First-principles data

PBEsol+DMFT gives CuSnO2 in C2/m (-4.5% biaxial strain in the (010) plane, other dimensions held) a maximum dynamically screened moment of a d shell in the paramagnetic state of 0.828 μB and a maximum instantaneous local moment of a d shell of 0.933 μB.
PBEsol+DMFT gives Fe7Ni3 in #12 (uniaxial strain ε = +1% along [001]) a maximum dynamically screened moment of a d shell in the paramagnetic state of 1.648 μB, a maximum instantaneous local moment of a d shell of 2.306 μB and a mass enhancement m*/m of 3.522.